PBEsol gives orthorhombic InGaBSb3 (Imm2, orthorhombic) a density of states within about 0.2 eV of the Fermi level of 0.089 states/eV per atom, a shear modulus (Hill average) of 28.57 GPa, a Young's modulus (Hill average) of 73.76 GPa, a Poisson's ratio (Hill average) of 0.291, a Vickers hardness (empirical estimate) of 4.314 GPa and a longitudinal speed of sound in a polycrystal of 4.062 km/s.

PBEsol gives TaRhCoZn (F-43m) a lowest optical phonon at the zone centre (negative if imaginary) of 171.1 cm⁻¹.

HSE06 predicts that the (110) surface of MgTi4Rh5 (P4/mmm) (8.8 Å film) has a work function of 4.40 eV.

r2SCAN gives a Lu_Y center in rhombohedral MgYAu4Zn2 (R-3m, rhombohedral) (site fraction 1/4) a lattice constant a of 4.492 Å, a lattice constant c of 24.99 Å, a mean distance from the doped site to its 14 nearest neighbours of 3.184 Å and a change in volume per atom of -0.739 %.